Calculated properties

InGaSe3 in C2/m by r2SCAN+rVV10 → electrons per atom (filled shells, Se 4p) 4.4, band centre from the valence band top (filled shells, Se 4p) -2.59 eV
Pu3BrCl7 in P3m1 by r2SCAN+rVV10 → field gradient Vzz (Br) -2.31 ×10²¹ V/m², field gradient's asymmetry (Br) 0.13, quadrupole coupling size (Br) 17.3 MHz, highest NQR line (Br) 8.66 MHz
ZnTi4Ge7 in I-4m2 by r2SCAN → electrons per atom (filled shells, Ge 4p) 2.9, band centre from the Fermi level (filled shells, Ge 4p) -3.71 eV
Fe3Mn2Li5O10 in P-1 by r2SCAN+U → hole mass (at 24° from the normal to the ac plane) 0.84 m_e, hole mass (at 17° from the normal to the bc plane) 8.1 m_e, hole mass (at 18° from [101]) 30 m_e
Ni5LaGe2 in Immm by r2SCAN → colour CIELAB (L*) 79, colour CIELAB (a*) 1, colour CIELAB (b*) 8, colour CIELAB (C*) 8
W2TaTi in F-43m by r2SCAN → volume 16.4 Å³ per atom
SmPm2K3Te6 in C2/m by r2SCAN+rVV10 shifted to the HSE06 gap (remark: 4f levels left out) → computed onset above band gap 0.83 eV, onset of direct absorption at 10 per μm 2.81 eV, direct absorption at 589 nm 0.00 per μm, efficiency of an ideal solar cell 0.5 μm thick by direct absorption 5.8 %
BaPt2Ga4 in Immm by r2SCAN → mean Bader basin volume (Ba) 23.6 Å³, mean Bader basin volume (Pt) 24.2 Å³, mean Bader basin volume (Ga) 15.7 Å³